First-principles data

DFT (r2SCAN) gives PtIn6Ga2O8 [Fm-3m] an elastic constant (C11) of 262 GPa, an elastic constant (C12) of 85.3 GPa and an elastic constant (C44) of 45.3 GPa.